| compound | space group | case | method | result |
|---|---|---|---|---|
| CdZn<sub>3</sub>Se<sub>3</sub>Te | Pmm2, #25 | +1.2% axial strain in the [010] direction | PET-OMat-S (machine-learned potential) | energy relative to the unstrained cell 0.710 meV/atom; uniaxial stress, positive in tension 0.713 GPa |
| LaAu2Zn2B | P4/mmm | - | HSE06 hybrid DFT | volume 18.3 Å³ per atom |